First-principles data

PbCl2-type CaF2, F_i center, at the defect's most favorable μ limit
functional: r2SCAN with HSE06 band edges
formation energy with Fermi level at valence band top (charge +1): 1.03 eV
formation energy with Fermi level at valence band top (charge 0): 2.45 eV
formation energy with Fermi level at valence band top (charge -1): 5.09 eV